Simulation summary

formula, theory, remark, harmonic free energy of adsorption at 10 Pa (200 °C) [eV], harmonic free energy of adsorption at 10 Pa (300 °C) [eV], harmonic free energy of adsorption at 10 Pa (400 °C) [eV]
"CH3NCH2–ScSi(010) adsorption system (scandium/silicon surface termination, Miller indices in the c < a < b setting)", rev-vdW-DF2, this method missed its lab check on binding energies; the program warned about an electronic state, -0.53, -0.27, -0.02